First-principles data

We ran HSE06+SOC on GaAs0.3125Sb0.6875/In0.0625Al0.875Ga0.0625As on In0.2325Ga0.7675As(001) and found that its Ec(In0.0625Al0.875Ga0.0625As) - Ec(GaAs0.3125Sb0.6875) is -0.0832 eV, its Ev(GaAs0.3125Sb0.6875) - Ev(In0.0625Al0.875Ga0.0625As) is 1.22 eV, its calculated Eg(GaAs0.3125Sb0.6875) is 0.731 eV and its calculated Eg(In0.0625Al0.875Ga0.0625As) is 1.87 eV.

When an InAs/In0.1875Al0.8125As0.6875Sb0.3125 heterostructure, (110) orientation, at the in-plane lattice constant of InP is calculated with HSE06+SOC, the Ec(In0.1875Al0.8125As0.6875Sb0.3125) - Ec(InAs) is 1.02 eV, the Ev(InAs) - Ev(In0.1875Al0.8125As0.6875Sb0.3125) is 0.219 eV, the calculated Eg(InAs) is 0.375 eV and the calculated Eg(In0.1875Al0.8125As0.6875Sb0.3125) is 1.61 eV.

We ran HSE06+SOC on an InGaAs (In content 56.25%)/In0.1875Al0.5Ga0.3125P0.1875Sb0.8125 heterostructure, (001) orientation, at the in-plane lattice constant of InP and found that its Ec(In0.1875Al0.5Ga0.3125P0.1875Sb0.8125) - Ec(In0.5625Ga0.4375As) is 0.943 eV, its Ev(In0.5625Ga0.4375As) - Ev(In0.1875Al0.5Ga0.3125P0.1875Sb0.8125) is -0.520 eV, its calculated Eg(In0.5625Ga0.4375As) is 0.601 eV and its calculated Eg(In0.1875Al0.5Ga0.3125P0.1875Sb0.8125) is 1.02 eV.

We ran a dielectric-dependent hybrid+SOC on a β-Ga2O3/β-Al0.25In0.25Ga1.5O3 heterostructure, (010) orientation, at the in-plane lattice constant of β-Ga2O3 and found that its Ec(β-Al0.25In0.25Ga1.5O3) - Ec(β-Ga2O3) is 0.00390 eV, its calculated Eg(β-Ga2O3) is 5.04 eV and its calculated Eg(β-Al0.25In0.25Ga1.5O3) is 5.02 eV.